Simulation summary

MoCs₃O₅ [I4/mmm, tetragonal] was studied in DFT (r2SCAN), where its volume equals 26.0 Å³ per atom. Within r2SCAN+rVV10, TiSi₂B₄H₁₆F₈ [F4̄3m, cubic] is found to have a volume of 10.5 Å³ per atom. Al₉Mg₇Sr₂BaCsN₁₆ [P1, triclinic] was studied in DFT (r2SCAN), where its volume equals 12.5 Å³ per atom. Ba23AgW7TcO48 [R3] was studied in r2SCANh, where its volume equals 16.4 Å³ per atom.